First-principles data

## LaNiCuZn2 (Imm2)
r2SCAN meta-GGA results
volume: 17.6 Å³/atom

## LiBa4Tl3 (R-3m)
r2SCAN meta-GGA results
size of the spin moment per thallium atom with spin-orbit interaction included: 0.28 μB

## BaPuV2O8 (C2/m)
r2SCAN+U results
V 3d electron count per atom (filled states): 2.9
occupied V 3d band center relative to the valence band maximum: -3.47 eV
O 2p electron count per atom (filled states): 4.8
occupied O 2p band center relative to the valence band maximum: -2.48 eV

## AgIn2Ga2 (P4/mbm)
r2SCAN meta-GGA results
electric field gradient V_zz at Ga: 2.95 ×10²¹ V/m²
EFG asymmetry parameter η at the Ga site: 0.28
size of the Ga NMR quadrupolar coupling C_Q: 12.2 MHz
highest-frequency Ga NQR line: 6.18 MHz